Simulation summary

TiN(100) (clean surface), reaction RuCp2 → C10H9Ru* + H* (by C-H scission, with the H going to the surface's N; RuCp2 = bis(cyclopentadienyl)ruthenium) at a full inhibitor layer of acetylacetone (enol) (bound by Hacac → C5H7O2* + ½ H2; 3.4 per nm²), less one molecule per cell,, 1.78 nm² of surface per supercell
functional: r2SCAN+rVV10
Bader atomic charge of the Ti atom taking part in the reaction, at the transition state: 1.91 e
Bader atomic charge of the N atom taking part in the reaction, at the transition state: -1.70 e
Bader atomic charge of the C atom taking part in the reaction, at the transition state: -0.43 e
Bader atomic charge of the H atom taking part in the reaction, at the transition state: 0.37 e